monoclinic AlS (C2/m) was studied in rev-vdW-DF2, where its highest zone-centre vibration of the computed cell equals 494.4 cm⁻¹. Within r²SCAN, orthorhombic ordered Rb0.5K0.5CuO (Amm2) is found to have a highest zone-centre vibration of the computed cell of 627.9 cm⁻¹ and an energy of mixing from KCuO and RbCuO in the Cmcm structure of 6.435 meV/atom. ZnInAlSe2S2 (C2) was studied in LDA, where its highest zone-centre vibration of the computed cell equals 439.0 cm⁻¹. monoclinic KTlCu4Nb2S8 (Pm) was studied in SevenNet-0 (machine-learned potential), where its highest zone-centre vibration of the computed cell equals 419.2 cm⁻¹. orthorhombic Cu3Au3As2 (Fmmm) was studied in r2SCAN+D3(BJ), where its highest zone-centre vibration of the computed cell equals 345.1 cm⁻¹. Within MACE-MPA-0 (machine-learned potential), tetragonal Gd3ZrO (P-4m2) (uniaxial strain ∥ [001]: -1.5%) is found to have a highest zone-centre vibration of the computed cell of 363.2 cm⁻¹, an energy relative to the unstrained cell of 1.641 meV/atom and a uniaxial stress, positive in tension of -1.531 GPa. Within LDA, CSbO3 (R-3m) is found to have a highest zone-centre vibration of the computed cell of 1518 cm⁻¹. monoclinic Ag2HgSnS2Te2 (C2) was studied in r²SCAN, where its highest zone-centre vibration of the computed cell equals 316.7 cm⁻¹. Within r²SCAN, orthorhombic Ca4Ag3AuP4 (Imm2) is found to have a highest zone-centre vibration of the computed cell of 315.6 cm⁻¹ and an energy of mixing from CaAuP and CaAgP in the P63/mmc structure of 2.988 meV/atom. Within r2SCAN+D4, monoclinic Ba2BiSbO5 (P2_1) is found to have a highest zone-centre vibration of the computed cell of 653.9 cm⁻¹. Within HSE06, CaAu3Al2 (P6/mmm) is found to have a highest zone-centre vibration of the computed cell of 336.7 cm⁻¹. monoclinic AgAuSe (P2_1/m) was studied in PET-OMat-S+D3(BJ) (machine-learned potential) (remark: doubtful: it relaxed to a cell whose proportions differ from the given one's by over 8%), where its highest zone-centre vibration of the computed cell equals 226.1 cm⁻¹. Within HSE06, monoclinic PbSbO2Br (P2_1/m) is found to have a highest zone-centre vibration of the computed cell of 596.3 cm⁻¹. Within GGA-PBEsol, tetragonal Ag2HgSnSe4 (I-42m) is found to have a highest zone-centre vibration of the computed cell of 220.0 cm⁻¹. Within SevenNet-0 (machine-learned potential), orthorhombic Cr2W (Fmmm) is found to have a highest zone-centre vibration of the computed cell of 234.4 cm⁻¹. Within r²SCAN, tetragonal Ba2CaSiO5 (P-42m) is found to have a highest zone-centre vibration of the computed cell of 881.5 cm⁻¹. Within r²SCAN, triclinic CuAgCdSnSTe3 (P1) is found to have a highest zone-centre vibration of the computed cell of 292.1 cm⁻¹ and an energy of mixing from Ag2CdSnSTe3 and Cu2CdSnSTe3 in the Cm structure of -2.199 meV/atom. Within PET-OMat-S (machine-learned potential), Na2MnSnS4 (I-4) (+3% biaxial strain in the (001) plane) is found to have a highest zone-centre vibration of the computed cell of 337.4 cm⁻¹, an energy relative to the unstrained cell of 3.334 meV/atom and a mean in-plane stress, positive in tension of 0.708 GPa. rhombohedral ordered SrSe0.5Te0.5 (R-3m) was studied in GGA-PBEsol, where its highest zone-centre vibration of the computed cell equals 156.9 cm⁻¹. Within HSE06, rhombohedral La3Au3Sb2AsH3 (R3) is found to have a highest zone-centre vibration of the computed cell of 1326 cm⁻¹ and an energy of mixing from LaAuAsH and LaAuSbH in the P3m1 structure of 2.065 meV/atom. monoclinic SrSbN (P2_1/m) was studied in r²SCAN, where its highest zone-centre vibration of the computed cell equals 651.9 cm⁻¹. Within HSE06, BaAlGaTe4 (P-42m) is found to have a highest zone-centre vibration of the computed cell of 336.2 cm⁻¹ and an energy of mixing from BaAl2Te4 and BaGa2Te4 in the P4/nbm structure of 0.984 meV/atom. Within MACE-MPA-0 (machine-learned potential), orthorhombic CaCdSi (Cmcm) (remark: doubtful: it relaxed to a cell whose proportions differ from the given one's by over 8%) is found to have a highest zone-centre vibration of the computed cell of 264.4 cm⁻¹. Within HSE06, monoclinic BeZnTeSe (Cc) is found to have a highest zone-centre vibration of the computed cell of 495.4 cm⁻¹ and an energy of mixing from BeZnTe2 and BeZnSe2 in the I-42d structure of 19.47 meV/atom.